Computed values

Calculations on RhIrI₄Cl₂ (C2, no. 5) with r2SCAN+rVV10 yield a formation energy of -0.4 eV per atom.
Calculations on Ta₅Ge₃ (I4/mcm, no. 140) with DFT-r2SCAN yield a formation energy of -0.4 eV per atom.
Calculations on LiScAu₂Sb₂ (P4̄m2, no. 115) with r2SCAN+rVV10 yield a formation energy of -0.7 eV per atom.
Calculations on H₃OF (Cc, no. 9) with r2SCAN+rVV10 yield a formation energy of -1.3 eV per atom.
With DFT-r2SCAN, we obtain for VOsP (Pnma, no. 62) a formation energy of -0.6 eV per atom.
Calculations on RhPt₄SnP (P4/mmm, no. 123) with DFT-PBEsol yield a formation energy of -0.5 eV per atom.
Calculations on Na₂AuC₆ (P3̄m1, no. 164) with DFT-PBE yield a formation energy of 0.0 eV per atom.
Calculations on LaSiBi (Cmcm) with r2SCAN+rVV10 yield a formation energy of -0.7 eV per atom.